We ran r2SCAN meta-GGA on SiC in P6<sub>3</sub>mc, hexagonal and found that its largest longitudinal e is 0.06 C/m², its largest longitudinal d is 0.1 pC/N, its largest shear d is 0.1 pC/N, its size of hydrostatic d is 0.1 pC/N, its largest longitudinal g is 1.3 mV m/N and its largest thickness coupling k2 is 0.0 %.